aluminum antimonide (AlSb), [110], [001] shear strain component = +2.25% by PBEsol => energy difference ΔE with respect to the unstrained lattice 1.719 meV per atom, shearing stress 0.837 GPa